DFT-r2SCAN gives Ca2Cu3AgAs4 (space group P-4m2) an atomic volume of 18.4 A^3/atom. DFT-r2SCAN predicts that Fe5Ni2 (space group I4/mmm) has a shortest Fe–Ni distance of 2.41 Å and a Fe–Fe nearest-neighbor distance of 2.47 Å. r²SCAN+rVV10 shifted to the HSE06 gap predicts that CdFrNaSe2 (space group I-4m2, #119) has an ordinary refractive index at 589 nm of 2.46 and a refractive index n_c at 589 nm of 2.52. DFT-r2SCAN predicts that PdRhTa2 (space group I4/mmm, #139) has an atomic volume of 15.8 A^3/atom. DFT-r2SCAN gives Cu2S2SeZr (space group C2/m, #12) a bulk modulus divided by modulus of rigidity of 2.40, a longitudinal speed of sound of 4.29 km/s, a transverse wave speed c_T of 2.22 km/s, a v_m of 2.48 km/s, a θ_Debye of 276 K and a minimum lattice contribution to the thermal conductivity of 0.67 W/m-K. r²SCAN+U gives AsClFeO2 (space group P2_1/m, #11) a stiffness matrix element C11 of 80.1 GPa, a stiffness matrix element C12 of 43.7 GPa, a stiffness matrix element C13 of 39.2 GPa, a stiffness matrix element C22 of 173 GPa, a stiffness matrix element C23 of 69.1 GPa and a stiffness matrix element C33 of 115 GPa. DFT-r2SCAN predicts that Mn2NiSe4 (space group Fd-3m, #227) has a DOS at the Fermi level of 0.48 per eV per atom. DFT-r2SCAN predicts that CaAu2Ga6 (space group P4/mmm) has a formation energy from the elements of -0.23 eV/atom. DFT-r2SCAN predicts that Pd6GeSb2 (space group P-62m) has a ρ × λ (worst axis) of 16.6 ×10⁻¹⁶ Ω m². r²SCAN shifted to the HSE06 gap gives Li7O6Sb (space group R3, #146) an ordinary refractive index at 589 nm of 1.71 and a refractive index n_c at 589 nm of 1.73. DFT-r2SCAN predicts that MnNb2Pd (space group P4/mmm, #123) has an ε_2 at 3 eV excluding the intraband (Drude) term of 18 and an ε_2 at 5 eV excluding the intraband (Drude) term of 11. DFT-r2SCAN gives BaGe2Ni5 (space group Immm, #71) a free-carrier plasma frequency of 3.34 eV, a v_F,rms of 3.28 ×10⁵ m/s, a λ × ρ_0 of 15.7 ×10⁻¹⁶ Ω m², a smallest principal plasma frequency of 2.89 eV, a ħω_p (max) of 3.84 eV and a ρλ product along the best axis of 13.5 ×10⁻¹⁶ Ω m².